Computed values

compound	symmetry	system	functional	remark	result
Ta2Pd9Zn	P4/mmm	neutral Ta vacancy, 24-atom cell, from the pure elements	MACE-MPA-0 (machine-learned potential)	-	defect formation enthalpy ΔH$_{f}$ 2.3 eV
Sn2TeSe6	C2/m	-	r2SCAN+D3(BJ)	-	formation energy per atom -0.3 eV/atom
K$_{4}$CdCl$_{6}$	R$\bar{3}$c	neutral Li in an interstitial position, supercell of 44 atoms	r²SCAN	doubtful: the moment doesn't fit the electron count, so bands are partly filled on this k-mesh	net spin magnetic moment per cell 0.750 μB; largest atomic spin magnetic moment 0.142 μB
NiSeS	P2$_{1}$3	-	MACE-MPA-0 (machine-learned potential)	-	formation energy per atom -0.2 eV/atom
Sr$_{4}$PSbCl$_{2}$	P2/m	-	PBEsol	-	transverse elastic wave velocity in the polycrystal 2.097 km s⁻¹; Debye temperature Θ$_{D}$ from the average sound velocity 220.1 K
CsTiTe$_{2}$	C2/c	-	r2SCAN+SOC	doubtful	conduction-band effective mass 1.76 m_e
LiLa2FeO6	R-3	Al substituting for O, 1 in 24	PBEsol	not the ground state	net spin magnetic moment per cell 11 μB; largest atomic spin magnetic moment 2.741 μB
(001)-oriented Ti$_{4}$Nb$_{2}$Mo surface	P$\bar{1}$	18.1 Å thick	PET-OMAD-S (machine-learned potential)	-	specific surface energy 2.0 J m⁻²
La5P4As	-	(001) film, about 11 Å thick ({110} on the underlying cubic axes)	HSE06	-	computed energy band gap 0.0 eV
CoNiCuAl2	P3m1	(11-20) surface, 3.9 Å film	r²SCAN	-	average DOS within approximately ±0.2 eV of the Fermi level 0.669 states/eV per atom
Sb$_{6}$S$_{4}$Se$_{2}$Te$_{3}$	Cm	2D sheet, 1L	HSE06+D3(BJ)	doubtful: it includes the strain energy of another functional's geometry	formation energy per atom -0.1 eV/atom
Na$_{2}$In$_{2}$GeSe$_{6}$	Cc	Al-on-Ge substitution, 1 in every 4 substituted	PBEsol	-	lattice constant a 12.62 angstrom; b-axis length 8.307 angstrom; unit cell dimension c 12.72 angstrom; average nearest-neighbor distance at the 4-coordinate dopant site 2.386 angstrom; per-atom volume change ΔV/V$_{0}$ -1.100 %